First-principles data

Q: What does HSE06 give for Ta₂NbMo₅ (I4/mmm)?
A: The ΔH_f is -0.17 eV/atom.

Task: estimate the GGA-PBEsol result for ScCoC₂ (Amm2).
Answer: Debye temperature from elastic constants 688.3 K